{"compound": "GaScMgO4", "space_group": "R3m", "system": "(11-20) face, 4.9 Å thin film", "method": "SevenNet-0 (machine-learned potential)", "surface energy [J/m²]": 1.3}
{"compound": "HfZrN2", "space_group": "P4/mmm", "system": "(110) face, 9.0 Å thin film", "method": "PW91", "remark": "doubtful: it includes the strain energy of another functional's geometry", "surface energy [J/m²]": 1.4}